Compound; Space group; System; Functional; Remark; Result
MnLi; Pm-3m; -; PBE; -; formation energy 0.46 eV/atom
rhombohedral Ga2TeS; #166; -; PET-OMat-S (machine-learned potential); without LO-TO splitting; highest zone-center phonon 141 cm-1
trigonal GeSi3O8; #143; -1.6% [0001] uniaxial strain; PBEsol; -; volume 16.2 Å³/atom
trigonal Sc2GaN3; #164; -2.4% [11-20] uniaxial strain; PBE0; -; calculated smallest direct gap 3.734 eV